First-principles data

With DFT-r2SCAN, we obtain for a neutral Ti vacancy (15-fold site) in Ti5CuSb2 in C2/c (32-atom cell) an avg. 1NN radial relaxation around the defect (+ outward, − inward) of 0.007 Å and a max. displacement of host atoms of 0.115 Å.
With r²SCAN+rVV10, we obtain for zirconium(IV) molybdate in C2/m, no. 12 a calculated widest band gap in the vicinity of the Fermi level of 3.312 eV and a calculated occupied-unoccupied gap of 3.312 eV.
With DFT-r2SCAN, we obtain for Ti4Ta2CoNi in P4/mmm, no. 123 a mean density of states in a window of roughly ±0.4 eV centred on E_F of 0.941 states/eV per atom and an E_mix (ref. Ti2TaNi and Ti2TaCo, both P4/mmm) of 0.789 meV atom⁻¹.
Calculations on the (110) surface of Ni3AuZn2 in P4/mmm, no. 123 (5.9 Å thick layer) with DFT-PBEsol yield a vacuum work function of 5.00 eV.
With GAM, we obtain for a neutral Nb vacancy in TiNbCSn in P-3m1 (32-atom cell) a mean density of states in a window of roughly ±0.4 eV centred on E_F of 0.482 states/eV per atom.
With HSEsol, we obtain for CoNiSi in Pnma, no. 62 a mean density of states in a window of roughly ±0.4 eV centred on E_F of 0.530 states/eV per atom.
Calculations on the (101) surface of CaMnSb2 in P4/nmm (4.0 Å film) with DFT-PBEsol (remark: not the ground state) yield a magnetization M of 0.89 Bohr magnetons per atom.
With HISS, we obtain for the (10-10) surface of Sr2Au3Ga6 in P-62m, no. 189 (13.6 Å thick layer) (remark: doubtful: it includes the strain energy of another functional's geometry) a γ_surf of 0.85 J/m^2.
Calculations on Ba2CdWO6 in I4/m, no. 87 with DD-RSH-CAM yield a calculated widest band gap in the vicinity of the Fermi level of 5.755 eV and a calculated occupied-unoccupied gap of 5.755 eV.
Calculations on MgLuScB6 in P-6m2 with AM05 (remark: doubtful: it includes the strain energy of another functional's geometry) yield an enthalpy of formation of -0.56 eV atom⁻¹.
Calculations on KMgSbBr2Cl4 in C2, no. 5 with DFT-r2SCAN yield a bulk modulus B_0 of 17 GPa.
Calculations on Ba7YAu2Ga2 in Cm, no. 8 (dopant pair: middle) with DFT-PBEsol yield a mean density of states in a window of roughly ±0.4 eV centred on E_F of 0.933 states/eV per atom and an energy change ΔE on forming the pair from isolated defects of 0.080 eV.
Calculations on AgHg2GaS2Se2 in Cm, no. 8 with SevenNet-0 (machine-learned potential) yield a bulk modulus B_0 of 21 GPa.
With DFT-PBEsol, we obtain for Ba4AuAg2 in C2/m, no. 12 (remark: without LO-TO splitting) a maximum zone-center phonon frequency (no LO-TO splitting) of 108 cm-1.
Calculations on Rb2TlTb3S6 in C2/m, no. 12 with DFT-PBEsol yield an average nearest-neighbor distance around Rb (CN = 6) of 3.256 Å and an average nearest-neighbor distance around Tl (CN = 6) of 3.234 Å.
With DFT-PBEsol, we obtain for a neutral Zn vacancy (site 2 of 3) in Mg2Zn3S2Te3 in Cm (30-atom cell, from the pure elements) a formation enthalpy of 2.35 eV.
With DFT-HSE06, we obtain for the (10-11) surface of Au2AgZn4 in R-3m, no. 166 (11.1 Å thick layer) a calculated band gap E_g of 0.00 eV.
Calculations on zinc-site nickel (6-fold site) in Au6Zn8Sn in R-3, no. 148 (1/16 substitution) with vdW-DF (remark: doubtful: it includes the strain energy of another functional's geometry) yield a substitutional energy of 1.01 eV.
With PET-MAD-S 1.6 (machine-learned potential), we obtain for V5Sn in Cmmm an average volume per atom of 14.5 Å3/atom.
Calculations on rhodium-site silver in MgTiIrRh in F-43m, no. 216 (1/8 substitution) with DFT-HSE06 yield a mean density of states in a window of roughly ±0.4 eV centred on E_F of 0.220 states/eV per atom.
Calculations on InAlS2 in C2, no. 5 with PET-OMat-S (machine-learned potential) (remark: doubtful: it relaxed to a cell whose proportions differ from the given one's by over 8%; without LO-TO splitting) yield a maximum zone-center phonon frequency (no LO-TO splitting) of 493 cm-1.
Experiment gives In2Ge2O7 (C2/m) a band gap of 4.43 eV. Calculations on thortveitite-type indium digermanate in C2/m, no. 12 with DFT (LDA) yield a calculated widest band gap in the vicinity of the Fermi level of 1.962 eV and a calculated occupied-unoccupied gap of 1.962 eV.
Calculations on the (11-20) surface of Ta2Nb2CN in P3m1 (9.3 Å film) with DFT-HSE06 yield a vacuum work function of 3.42 eV.
Calculations on SrAgAuSiTe3Se in P1, no. 1 with PET-OMat-S (machine-learned potential) yield an average volume per atom of 31.4 Å3/atom.
With DFT-PBEsol, we obtain for TaTi3Mo2Pt2 in I4mm, no. 107 a calculated band gap E_g of 0.00 eV.
Calculations on the (11-20) surface of Mg2YPd4Al in R-3m, no. 166 (11.3 Å thick layer) with HISS (remark: doubtful: it includes the strain energy of another functional's geometry) yield a γ_surf of 1.14 J/m^2.
With DFT-PBEsol, we obtain for the (100) surface of GdZnAsO in P4/nmm (5.9 Å film) a γ_surf of 1.08 J/m^2.
Calculations on the (001) surface of Y6Rh5Ga in Immm, no. 71 (14.5 Å thick layer) with DFT-r2SCAN yield a ⟨d_NN⟩ of 2.879 Å, a z_max − z_min of the slab's atomic positions of 12.42 Å and a separation of the closest pair of atoms of 2.751 Å.
Calculations on La4Ag2As4SO in Cm, no. 8 with r²SCAN0 (remark: doubtful: it includes the strain energy of another functional's geometry) yield an E_mix (ref. La2AgAs2O and La2AgAs2S, both C2/m) of 45.72 meV atom⁻¹.
With LDA (VWN), we obtain for elemental tantalum in Fd-3m, no. 227 a mean density of states in a window of roughly ±0.4 eV centred on E_F of 1.074 states/eV per atom.
With r²SCAN+D3(BJ), we obtain for Mo3Re2S10 in Cm, no. 8 an enthalpy of formation of -0.82 eV atom⁻¹.
With HSE06+D3(BJ), we obtain for a sheet of HgVO3 in P-1, no. 2 (2L) (remark: doubtful) a conduction-band effective mass of 1.23 m₀.